Computed values

r2SCAN+rVV10 gives zinc blende AlN co-doped with 12.5% Be and 12.5% Sn on the cation sites (stress-free, Al36Be6Sn6N48 SQS supercell, one configuration) (remark: not checked against measurements) an energy relative to the wurtzite phase of 4.4 meV per formula unit.
DFT-PBEsol gives zinc blende GaN co-doped with 33.3% Ca and 16.7% Nb on the cation sites (stress-free, Ga24Ca16Nb8N48 SQS supercell, one configuration) (remark: not checked against measurements) an energy relative to the wurtzite phase of 42.3 meV per formula unit.
DFT-PBEsol predicts that layered hexagonal phase of Al0.67Sc0.33N containing zinc at 2.08% and silicon at 2.08% of the cation sites, constrained to stay flat (stress-free, Al30Sc16SiZnN48 SQS supercell, one configuration) (remark: not checked against measurements) has an energy relative to the wurtzite phase of 45.9 meV per formula unit.
r2SCAN+rVV10 predicts that rock salt Al0.67Sc0.33N with Mg on 4.17% of the cation sites and Ti on 4.17% of the cation sites (stress-free, one quasi-random Al28Sc16Ti2Mg2N48 cell) (remark: this method missed its lab check) has an energy relative to the wurtzite phase of 59.4 meV per formula unit.
DFT (LDA) gives AlN in the NaCl (B1) structure containing 25% zinc and 25% germanium on the metal sites (stress-free, Al24Zn12Ge12N48 SQS supercell, one configuration) (remark: the same calculation in r2SCAN+rVV10 missed its lab check) an energy relative to the wurtzite phase of 483.3 meV per formula unit.
DFT-r2SCAN gives planar-constrained layered-hexagonal ZnO:Se (Se on 4.17% of anion sites) (Zn48O46Se2 cell at its equilibrium lattice parameters) (remark: not checked against measurements) an energy relative to the wurtzite phase of 154.0 meV per formula unit.
DFT (LDA) gives rock salt Al0.67Sc0.33N with P on 2.08% of the anion sites (stress-free, Al32Sc16PN47 SQS supercell, one configuration) (remark: the same calculation in r2SCAN+rVV10 missed its lab check) an energy relative to the wurtzite phase of 50.7 meV per formula unit.
DFT (LDA) predicts that zinc blende Al0.75Sc0.25N with compensating vacancies on 2.08% of the cation sites and compensating vacancies on 2.08% of the N sites (stress-free, one quasi-random Al35Sc12N47 cell) (remark: not checked against measurements) has an energy relative to the wurtzite phase of 122.2 meV per formula unit.